First-principles data

PBE0-D3(BJ) on r2SCAN+rVV10 geometries gives the reaction Ca-O + NH3 → Ca-NH2 + H-O of one molecule with one Ca-O bond in a-CaMgSi₂O₆ (reacting bond 2.31 Å long, chosen for low transition-state and product energies, attacked atom Ca bonded to 6 O, leaving atom O bonded to 1 Si and 2 Ca, angles 108° and 132° to the bond) (remark: a learned potential made the glass; the attacked bond doesn't fully break) a calculated Eg(Γ) at the transition state of 5.62 eV and a calculated Γ-point band gap of the product supercell of 5.61 eV.

PBE0-D3(BJ) on r2SCAN+rVV10 geometries gives the reaction Si-O + CH3OH → Si-OCH3 + H-O of one molecule with one Si-O bond in hybrid organosilica glass (SiCOH) with CH₂ substituted for one in four bridging oxygens (simulation cell Si₃₂C₁₆O₄₈H₃₂) (one site chosen for a low-lying TS, d(Si–O) = 1.63 Å, ∠Si–O–Si = 134°, 4 O on the attacked Si, 2 Si on the leaving O) (remark: the glass is a bond-switching model) a calculated HOMO–LUMO gap at Γ of the initial molecule-free cell of 7.13 eV, a calculated reactant-state energy gap of the cell at the Gamma point (molecule alongside) of 6.88 eV, a calculated Eg(Γ) at the transition state of 7.03 eV and a calculated Γ-point band gap of the product supercell of 7.07 eV.

r2SCAN+rVV10 gives the reaction Ta-O + CH3OH → Ta-OCH3 + H-O of one molecule with one Ta-O bond in a-Ta₂O₅ (one site selected for a low-lying transition state and product, d(Ta–O) = 1.97 Å, ∠Ta–O–Ta = 171°, attacked Ta with 6 O neighbors, leaving O with 2 Ta) (remark: a learned potential made the glass) a calculated HOMO–LUMO gap at Γ of the initial molecule-free cell of 3.66 eV and a calculated reactant-state energy gap of the cell at the Gamma point (molecule alongside) of 3.68 eV.

PBE0-D3(BJ) on r2SCAN+rVV10 geometries predicts that the reaction Si-Si + HBr → Si-Br + H-Si of one molecule with one Si-Si bond in hydrogenated amorphous silicon (a-Si:H) containing 10% hydrogen (H₁₂Si₁₀₈ supercell) (at a representative 2.29 Å bond whose attacked Si binds 1 H and 3 Si and whose leaving Si binds 4 Si at 103°, 113° and 123° to the bond) (remark: a learned potential made the glass; the attacked bond doesn't fully break) has a calculated Eg(Γ) at the transition state of 2.17 eV and a calculated Γ-point band gap of the product supercell of 2.11 eV.

r2SCAN+rVV10 predicts that the reaction Al-O + HCl → Al-Cl + H-O of one molecule with one Al-O bond in amorphous Al3O3N (at one 1.95 Å bond picked for a low transition state, with the attacked Al bonded to 4 O and 1 N, and the leaving O to 3 Al at angles of 109° and 138° to the bond) (remark: a learned potential made the glass) has a calculated HOMO–LUMO gap at Γ of the initial molecule-free cell of 3.63 eV.

PBE0-D3(BJ) on r2SCAN+rVV10 geometries gives the reaction Zn-O + CH3OH → Zn-OCH3 + H-O of one molecule with one Zn-O bond in a-InGaZnO₄ (attack on Zn in one ZnO4 unit, breaking a representative 1.95 Å bond to O with 2 Zn and 2 In neighbors at 93°, 93° and 127° to that bond) (remark: a learned potential made the glass; the molecule falls apart with no barrier; the attacked bond doesn't fully break) a calculated Γ-point band gap of the product supercell of 3.27 eV.

PBE0-D3(BJ) on r2SCAN+rVV10 geometries gives the reaction Ge-O + NH3 → Ge-NH2 + H-O of one molecule with one Ge-O bond in amorphous GeO2 (at one 1.76 Å bond picked as typical, with the attacked Ge bonded to O at 1.76, O at 1.76, O at 1.76 and O at 1.77 Å, and the leaving O to 2 Ge at an angle of 126° to the bond) (remark: a learned potential made the glass; the highest of 2 saddles; a higher saddle may lie on the way) a calculated Eg(Γ) at the transition state of 5.40 eV.

PBE0-D3(BJ) on r2SCAN+rVV10 geometries predicts that the reaction B-N + HBr → B-Br + H-N of one molecule with one B-N bond in amorphous SiBCN with 8% H (modelled as Si28B24N54C8H10) (at one 1.47 Å bond picked for a low product, with the attacked B bonded to 3 N, and the leaving N to 3 B at angles of 96° and 118° to the bond) (remark: the glass is a bond-switching model; this glass's gap and easiest reactions may be those of defects) has a calculated HOMO–LUMO gap at Γ of the initial molecule-free cell of 4.09 eV and a calculated reactant-state energy gap of the cell at the Gamma point (molecule alongside) of 4.10 eV.

PBE0-D3(BJ) on r2SCAN+rVV10 geometries predicts that the reaction Ge-S + NH3 → Ge-NH2 + H-S of one molecule with one Ge-S bond in a-GeS₂ (one site chosen for a low-lying TS, d(Ge–S) = 2.14 Å, ∠Ge–S–Ge = 100°, 3 S on the attacked Ge, 2 Ge on the leaving S) (remark: a learned potential made the glass; the attacked bond doesn't fully break) has a calculated Eg(Γ) at the transition state of 3.15 eV and a calculated Γ-point band gap of the product supercell of 3.14 eV.

r2SCAN+rVV10 predicts that the reaction Si-OH + H2S → Si-SH + H2O of one molecule with one Si-OH bond in amorphous SiO₂ with one OH group per six Si atoms (Si₃₆O₇₅H₆ model) (at one 1.61 Å bond selected for a low transition-state energy, attacked Si coordinated by 4 O, leaving O by 1 H and 1 Si, Si–O–H angle 119°) (remark: the glass is a bond-switching model) has a calculated HOMO–LUMO gap at Γ of the initial molecule-free cell of 6.03 eV, a calculated reactant-state energy gap of the cell at the Gamma point (molecule alongside) of 4.38 eV and a calculated Γ-point band gap of the product supercell of 5.02 eV.

PBE0-D3(BJ) on r2SCAN+rVV10 geometries predicts that the reaction Si-N + HCl → Si-Cl + H-N of one molecule with one Si-N bond in Si-rich a-SiN:H with 13 at.% H (Si₅₂N₅₆H₁₆ model) (one scissile bond of 1.76 Å, chosen for a low-energy TS, Si under attack linked to 3 N and 1 Si, leaving-group N linked to 3 Si at 106° and 117° to the scissile bond) (remark: the glass is a bond-switching model; the attacked bond doesn't fully break) has a calculated Γ-point band gap of the product supercell of 3.96 eV.

PBE0-D3(BJ) on r2SCAN+rVV10 geometries predicts that the reaction Zn-O + HCl → Zn-Cl + H-O of one molecule with one Zn-O bond in amorphous Zn2SiO4 (at one 3.36 Å bond picked for a low transition state, with the attacked Zn bonded to 3 O, and the leaving O to 1 Si and 2 Zn at angles of 64°, 113° and 139° to the bond) (remark: a learned potential made the glass; the molecule falls apart with no barrier; the attacked bond doesn't fully break) has a calculated Γ-point band gap of the product supercell of 4.79 eV.

r2SCAN+rVV10 predicts that the reaction La-O + H2 → La-H + H-O of one molecule with one La-O bond in a-La₂O₃ (bond selected as typical, La–O distance 2.41 Å, first shell of 7 O for the attacked La and 3 La for the leaving O, La–O–La angles involving the bond 104°, 122°) (remark: a learned potential made the glass; the attacked bond doesn't fully break; the product is barely a minimum) has a calculated Eg(Γ) at the transition state of 3.63 eV and a calculated Γ-point band gap of the product supercell of 3.55 eV.

PBE0-D3(BJ) on r2SCAN+rVV10 geometries gives the reaction Si-O + H2S → Si-SH + H-O of one molecule with one Si-O bond in non-crystalline silicon oxycarbide containing 9 atom % C but no H (simulation cell Si₄₂C₁₀O₆₄) (for one 1.68 Å Si–O bond selected for low transition-state energy, attacked Si coordinated by 3 O and 1 C, leaving O by 2 Si, Si–O–Si angle 125°) (remark: the glass is a bond-switching model) a calculated HOMO–LUMO gap at Γ of the initial molecule-free cell of 7.16 eV, a calculated reactant-state energy gap of the cell at the Gamma point (molecule alongside) of 5.87 eV, a calculated Eg(Γ) at the transition state of 6.79 eV and a calculated Γ-point band gap of the product supercell of 6.99 eV.

PBE0-D3(BJ) on r2SCAN+rVV10 geometries predicts that the reaction Ge-Se + NH3 → Ge-NH2 + H-Se of one molecule with one Ge-Se bond in a-GeSe (single typical site: bond length 2.4 Å, Ge under attack with 4 Se neighbors, departing Se with 2 Ge neighbors and a bond angle of 98°) (remark: a learned potential made the glass; a higher saddle may lie on the way) has a calculated Eg(Γ) at the transition state of 1.85 eV.

PBE0-D3(BJ) on r2SCAN+rVV10 geometries predicts that the reaction Si-N + HCl → Si-Cl + H-N of one molecule with one Si-N bond in a-Si₂N₂O (a single 1.76 Å bond taken as typical, Si under attack has 1 Si–O and 3 Si–N bonds, leaving N bridges 3 Si with angles of 134° and 139° to the attacked bond) (remark: a learned potential made the glass) has a calculated HOMO–LUMO gap at Γ of the initial molecule-free cell of 5.91 eV, a calculated reactant-state energy gap of the cell at the Gamma point (molecule alongside) of 5.82 eV, a calculated Eg(Γ) at the transition state of 5.77 eV and a calculated Γ-point band gap of the product supercell of 5.88 eV.